At the LAK on r2SCAN geometries level, an O atom (bonded to 1 Ga and 2 Zn; 3.77 Å from the defect) at an O vacancy (charge 0; the missing O was bonded to 3 In; nearest metals In at 1.7 Å, In at 1.9 Å, In at 2.0 Å, Zn at 3.1 Å and Zn at 3.4 Å) in reduced-density amorphous InGaZnO<sub>4</sub> (ρ = 4.75 g cm⁻³) (remark: such values missed their lab check; a learned potential made the glass; the sign means little, as η is near 1) shows a ¹⁷O C_Q of 4.21 MHz.